First-principles data

[r2SCAN] SmPd2Si (Pnma): formation energy = -0.98 eV/atom
[r2SCAN+rVV10] monoclinic AlCuTeSe (Cc): formation energy = -0.55 eV/atom